First-principles data

When N on Si's site next to a vacancy of Si in diamond cubic Si [Fd-3m] (charge 0, spin 1/2, about Cs symmetry, nucleus: Si with 3 Si at 2.33 to 2.34 Å, with the most spin) is calculated with hybrid DFT (HSE06) (remark: the isotropic part lacks core polarization), the ²⁹Si isotropic hyperfine coupling constant is -293 MHz and the ²⁹Si anisotropic hyperfine parameter b (with A∥ = a + 2b) is -57.1 MHz.
When O on C's site in 4H-SiC [P63mc] (4H polytype, charge +1, spin 1/2, on the hexagonal site of C, about Cs symmetry, nucleus: Si with 3 C at 1.85 Å, with the most spin) is calculated with PBEsol on HSE06 geometries (remark: the isotropic part lacks core polarization), the ²⁹Si isotropic hyperfine coupling constant is -253 MHz and the ²⁹Si anisotropic hyperfine parameter b (with A∥ = a + 2b) is -51.1 MHz.
We ran hybrid DFT (HSE06) on the point defect N_Si in β-silicon nitride (charge -2, spin 1/2, about C1 symmetry, nucleus: Si with 4 N at 1.73 to 1.78 Å, 2.76 Å from the atom with the most spin) (remark: the isotropic part lacks core polarization) and found that its ²⁹Si isotropic hyperfine coupling constant is -14.2 MHz and its ²⁹Si anisotropic hyperfine parameter b (with A∥ = a + 2b) is -1.96 MHz.